Calculated properties

crystal, symmetry, case, functional, remark, surface energy γ [J/m2]
(110)-oriented FeSbO4 surface, P2/c, -, DFT (r2SCAN), -, 1.3
(310)-oriented cubic perovskite SrGeO3 surface, -, -, DFT (r2SCAN), -, 1.2
(103)-oriented Be2Ir2Ca surface, I4/mmm, -, DFT (r2SCAN), -, 1.4
VO(AsO4), P-1, (001) surface, r2SCAN+rVV10, -, 0.2
(21-30)-oriented AuMnS2 surface, P-6m2, -, DFT (r2SCAN), -, 0.4
(112)-oriented W4TaGeB2 surface, I4/mcm, -, DFT (r2SCAN), -, 2.7
(001)-oriented BeTi3Ge4Sb2 surface, P4/nmm, -, DFT (r2SCAN), -, 0.9
(20-1)-oriented TaTe2I2 surface, C2/m, -, r2SCAN+rVV10, -, 0.2
(133)-oriented Be2Ru2Th surface, Fddd, -, DFT (r2SCAN), -, 1.7
(100)-oriented BiLaCaO2F4 surface, I4mm, -, DFT (r2SCAN), -, 0.7
Sr3YbO4, Pm-3m, (211) surface, DFT (r2SCAN), -, 1.1
(101)-oriented V2Ca3O8 surface, I4_122, -, DFT (r2SCAN), may be polar, 0.9
(3-1-21)-oriented YPb6Te7 surface, R-3, -, r2SCAN+rVV10, -, 0.4
(221)-oriented PdRb8I6 surface, Pm-3m, -, r2SCAN+rVV10, -, 0.2
(132)-oriented Sn3In12Zr5 surface, I4/m, -, DFT (LDA), -, 1.1
(101)-oriented Ni3Zr2Si5 surface, Ibam, no spin, DFT (r2SCAN), -, 1.2
(10-17)-oriented OsWNb3 surface, R-3m, -, DFT (r2SCAN), -, 3.0
Cu13Be3Ge2, P-6m2, (11-20) surface, DFT (r2SCAN), -, 1.4
(001)-oriented In14NiGe6S28 surface, P-1, -, DFT (r2SCAN), -, 0.2
(112)-oriented MgGeV2O8 surface, C2/m, -, DFT (r2SCAN), -, 0.6
TlBO2, R-3c, (01-12) surface, r2SCAN+rVV10, -, 0.3
(0001)-oriented Ga4Zn2Ir2Co3 surface, P-3m1, no spin, DFT (PBEsol), -, 1.4
(101)-oriented ZnHg2MgSe4 surface, I-4, -, r2SCAN+rVV10, -, 0.5
(12-2)-oriented Hf2KS4 surface, P2_1/m, -, DFT (r2SCAN), -, 0.4
realgar (As4S4), P2_1/c, (101) surface, r2SCAN+rVV10, -, 0.2
(001)-oriented Ba4P2S surface, I-42d, -, r2SCAN+rVV10, -, 0.7
Mo4C3, P63/mmc, (0001) surface, DFT (r2SCAN), -, 2.5
(10-14)-oriented MoNbTiN3 surface, R3c, -, DFT (r2SCAN), -, 2.6
(210)-oriented AlGaMg surface, Pnma, -, DFT (r2SCAN), -, 0.7
(001)-oriented Ta11O2 surface, P1, -, DFT (r2SCAN), -, 2.5
(10-10)-oriented B82-AlZr2 surface, -, -, DFT (r2SCAN), -, 1.9
ScFe3Si2, P6/mmm, (10-11) surface, DFT (r2SCAN), -, 2.3